Computed values

lone Zr atom on a substrate-free pristine 1T-SnS₂ single layer by RPBE on r2SCAN+rVV10 geometries (remark: not checked against measurements; a trap on the path costs more to leave; assumes that the spin changes freely) => barrier to cross the sheet from its landing position 1.54 eV
single Ru atom on freestanding pristine monolayer NbS₂ in the 1H phase by r2SCAN+rVV10 on rev-vdW-DF2 geometries (remark: not checked against measurements; noisy, as this method makes the sheet falsely magnetic) => barrier to cross the sheet from its landing position 2.16 eV, out-of-plane migration barrier through the layer, starting at the deepest site 3.14 eV
one Ir atom on free-standing monolayer GaS with one S vacancy in the upper face by r2SCAN+rVV10 (remark: not checked against measurements; a trap on the path costs more to leave; from below, a trap on the path costs more to leave; the highest hop lies on one face, not in the crossing) => Eb(top→bottom) through the sheet, referenced to the landing site 4.26 eV, ΔE‡ for upward passage through the sheet, relative to the landing site on the lower face 0.08 eV
one Cu atom on free-standing graphene with a single C vacancy, at 2% biaxial tension by HSE06+rVV10 on r2SCAN+rVV10 geometries (remark: not checked against measurements; assumes that the spin changes freely; leaving the opening costs more) => barrier to cross the sheet from its landing position 1.27 eV
one Mg atom on suspended single-layer h-BN with a 21.8° tilt GB made of 5-7 rings, B-B bonded by RPBE on r2SCAN+rVV10 geometries (remark: not checked against measurements) => Eb(top→bottom) through the sheet, referenced to the landing site 4.74 eV, ΔE‡ for upward passage through the sheet, relative to the landing site on the lower face 4.67 eV
one Li atom on free-standing graphene with a Stone-Wales defect by r2SCAN+rVV10 (remark: not checked against measurements) => barrier to cross the sheet from its landing position 3.34 eV
single Rh atom on a suspended 1T-PtSe₂ monolayer containing a single Pt vacancy by r2SCAN+rVV10 (remark: not checked against measurements; may not be converged; a trap on the path costs more to leave; from below, a trap on the path costs more to leave; leaving the opening costs more) => Eb(top→bottom) through the sheet, referenced to the landing site 0.03 eV, ΔE‡ for upward passage through the sheet, relative to the landing site on the lower face 3.16 eV
Ru adatom on a free-standing 1H-MoSe₂ monolayer with a V_Se2 column vacancy (top and bottom Se of the same column missing) by r2SCAN+rVV10 (remark: not checked against measurements; leaving the opening costs more) => barrier to cross the sheet from its landing position 1.35 eV
free-standing monolayer h-BN with a four-atom hole (one N and its three neighbours) whose 6 rim atoms are O-substituted, plus one adsorbed Bi atom by r2SCAN+rVV10 (remark: not checked against measurements; assumes that the spin changes freely) => barrier to cross the sheet from its landing position 2.58 eV
one Pt atom on free-standing monolayer h-BN with a 21.8° tilt boundary of pentagons and heptagons, with N-N bonds by HSE06+rVV10 on r2SCAN+rVV10 geometries (remark: not checked against measurements) => Eb(top→bottom) through the sheet, referenced to the landing site 2.33 eV, ΔE‡ for upward passage through the sheet, relative to the landing site on the lower face 2.33 eV
Ti atom adsorbed on free-standing graphene containing a divacancy with 4 N-for-C substitutions around its edge by RPBE on r2SCAN+rVV10 geometries (remark: not checked against measurements; leaving the opening costs more) => barrier to cross the sheet from its landing position 0.57 eV
one Sb atom on free-standing graphene with a V1 defect (single C vacancy) by HSE06+rVV10 on r2SCAN+rVV10 geometries (remark: not checked against measurements) => barrier to cross the sheet from its landing position 5.58 eV
single Mo atom on freestanding pristine monolayer MoSe₂ in the 1H phase by r2SCAN+rVV10 (remark: not checked against measurements; a trap on the path costs more to leave; assumes that the spin changes freely) => barrier to cross the sheet from its landing position 0.80 eV
single Li atom on freestanding pristine monolayer TaS₂ in the 1H phase by RPBE on rev-vdW-DF2 geometries (remark: not checked against measurements) => barrier to cross the sheet from its landing position 4.41 eV
single Al atom on unsupported pristine monolayer hexagonal BN at 2% equibiaxial tensile strain by RPBE on r2SCAN+rVV10 geometries (remark: not checked against measurements) => barrier to cross the sheet from its landing position 5.60 eV
single Ti atom on suspended single-layer 1T-PtS₂ with one V_S in the top face by r2SCAN+rVV10 (remark: not checked against measurements; the top is a crossing of two electronic states; a trap on the path costs more to leave; from below, a trap on the path costs more to leave; assumes that the spin changes freely) => Eb(top→bottom) through the sheet, referenced to the landing site 2.29 eV, ΔE‡ for upward passage through the sheet, relative to the landing site on the lower face 0.40 eV